Computed values

Sr3Ru2Sb4O18 (space group P-31m) by r²SCAN => calculated band-gap energy 1.2 eV
ordered Cs1.5Na0.5PdC2 (space group Cm) by HSE => calculated band-gap energy 2.2 eV
LaBe2B3O8 (space group P1) by HSE06 with spin-orbit coupling => calculated band-gap energy 6.8 eV
Rb2Al4SnTe8 (space group C2) by HSE => calculated band-gap energy 2.2 eV